Calculated properties

HSE06 run on 4H-zinc(II) sulfide (space group P6₃mc) finished: calculated minimum direct band gap = 3.519 eV; vs observed: band gap = 3.85 eV (4H)
LAK run on orthorhombic lanthanum dititanate (space group Cmc2₁) finished: calculated minimum direct band gap = 3.692 eV; vs observed: La2Ti2O7 (P21): optical gap = 4.0 eV
PBE run on monoclinic platinum diarsenide (space group C2/c) finished: calculated minimum direct band gap = 0.556 eV
HSE06 run on orthorhombic Pb₄Sn₂P₂O₁₃ (space group Imm2) finished: calculated minimum direct band gap = 2.691 eV